Simulation summary

the gas-phase ion-pair formation e⁻ + AlCl2(OMe) → AlCl2⁻ + OCH3⁺ (rearranged) + e⁻ was studied in PBE0-D3(BJ)//ωB97X-D3(BJ) (remark: not checked against measurements), where its thermochemical threshold energy at 0 K equals 9.67 eV.

the gas-phase ion-pair formation e⁻ + Nb(NtBu)F → NbF⁻ + NtBu⁺ (rearranged) + e⁻ was studied in PBE0-D3(BJ)//ωB97X-D3(BJ) (remark: not checked against measurements; a ground state's spin is unsure), where its thermochemical threshold energy at 0 K equals 10.39 eV.

the gas-phase reaction e + RuFCl2 → RuFCl + Cl⁺ + 2e was studied in CCSD(T)//ωB97X-D3(BJ) (remark: not checked against measurements), where its thermochemical threshold energy at 0 K equals 15.22 eV.

Within ωB97M-V//ωB97X-D3(BJ), gas-phase negative ion formation via e⁻ + SeOF2 → SeF2⁻ + O (remark: not checked against measurements) is found to have a thermochemical threshold energy at 0 K of 2.31 eV.

the gas-phase dissociative ionization e⁻ + RhMeF2 → RhMeF + F⁺ + 2 e⁻ was studied in r2SCAN-D4//ωB97X-D3(BJ) (remark: not checked against measurements), where its thermochemical threshold energy at 0 K equals 21.95 eV.

Within r2SCAN-D4//ωB97X-D3(BJ), the gas-phase ion-pair formation e⁻ + Mg(thd) → Mg⁺ + thd⁻ + e⁻ (thd: 2,2,6,6-tetramethyl-3,5-heptanedionato) (remark: not checked against measurements) is found to have a thermochemical threshold energy at 0 K of 8.21 eV.

the gas-phase dissociative electron attachment e⁻ + Ni(OMe) → Ni⁻ + OCH3 was studied in PBE0-D3(BJ)//ωB97X-D3(BJ) (remark: not checked against measurements), where its thermochemical threshold energy at 0 K equals 1.56 eV.

the gas-phase dissociative ionization e⁻ + Al(nPr)Cl → AlCl + nPr⁺ (rearranged) + 2 e⁻ was studied in ωB97M-V//ωB97X-D3(BJ) (remark: not checked against measurements), where its thermochemical threshold energy at 0 K equals 8.23 eV.

the gas-phase dissociative ionization e⁻ + SiHBrI2 → SiBrI2⁺ + H + 2 e⁻ was studied in ωB97M-V//ωB97X-D3(BJ) (remark: not checked against measurements), where its thermochemical threshold energy at 0 K equals 10.93 eV.

Within r2SCAN-D4//ωB97X-D3(BJ), the Rh⁻ + N2 channel in DEA to Rh(N2) in the gas phase (remark: not checked against measurements; an atom's spin-orbit lowering may be too small) is found to have a thermochemical threshold energy at 0 K of 0.02 eV.

the gas-phase dissociative electron attachment e⁻ + SnMeBr → SnMe⁻ + Br was studied in ωB97M-V//ωB97X-D3(BJ) (remark: not checked against measurements), where its thermochemical threshold energy at 0 K equals 2.54 eV.

Within r2SCAN-D4//ωB97X-D3(BJ), the gas-phase dissociative electron attachment e⁻ + GeMeF → GeMe + F⁻ (remark: not checked against measurements) is found to have a thermochemical threshold energy at 0 K of 2.15 eV.